## monoclinic HfO2(001) film on an amorphous SiO2 substrate, O atom (bonded to 1 Si at 1.60 Å and 1 Hf at 2.00 Å with an angle of 129°; 8.1 Å from the defect's centre; 0.9 Å into the amorphous SiO2 from the other interface) at interstitial H (charge -1; 4.7 Å into the amorphous SiO2 from the interface) in a stack
PBEsol ΔSCF on HSE06 geometries results
remark: atoms' shifts narrowly missed their lab check; one small model of the interface
change in the same atom's O 1s binding energy on introducing the defect: -0.25 eV
initial-state contribution to the O 1s core-level shift relative to the same atom without the defect: -0.24 eV
O 1s chemical shift due to final-state effects, relative to the same atom in the defect-free system: -0.01 eV

## amorphous oxide of Ga and Zn in the atomic ratio 1:1, O atom (neighbours Ga at 1.91 Å (which has 5 O), Zn at 2.01 Å (5 O), Zn at 2.06 Å (4 O), Zn at 2.07 Å (4 O); 2.72 Å from the defect) at an O vacancy (charge 0; the missing O was bonded to 2 Ga and 1 Zn; nearest metals Ga at 1.5 Å, Ga at 1.6 Å, Zn at 2.3 Å, Zn at 3.3 Å and Ga at 3.6 Å)
r2SCAN ΔSCF results
remark: not checked against measurements; a learned potential made the glass
O 1s core-level shift (CLS) from the mean O binding energy in the pristine film: -0.46 eV